Computed values

Task: estimate the PBEsol result for rhombohedral InSnO2 (R-3m, No. 166).
Answer: formation energy from the elements -1.3 eV/atom

Task: estimate the r²SCAN result for Li2MgF4 (P4122).
Answer: formation energy from the elements -3.4 eV/atom